compound  symmetry  measured  functional  remark  formation energy from the elements [eV per atom]
Zr2TiN3  P-3m1  -  AM05  doubtful: it includes the strain energy of another functional's geometry  -1.8
YAlO3  R3m  YAlO3 (perovskite, Pnma): formation enthalpy = -1813.4 kJ/mol (298 K)  vdW-DF  doubtful: it includes the strain energy of another functional's geometry  -2.9
MoWNbSi6  Imm2  -  GGA-PBEsol  doubtful: it includes the strain energy of another functional's geometry  -0.5
TiHfSr2O6  Pmm2  -  GGA-PBEsol  doubtful: it includes the strain energy of another functional's geometry  -3.5